Simulation summary

At the r2SCAN ΔSCF on r2SCAN+rVV10 geometries level, a surface Zn atom (bonded to 3 O; 1.5 Å below the adsorbate-free surface's top heavy atom) beside intact adsorbed Si2H6 on hydroxylated wurtzite ZnO(0001), with 5.6 bridging OH per nm² (coverage 0.92 per nm²) (remark: its lab check passed, but had no case like this; the slab has an unscreened polarization field; at best metastable, as a reacted form is lower; a bond of the surface opens) shows a final-state (screening) contribution to the Zn 2p3/2 binding energy shift from the substrate line of -0.12 eV.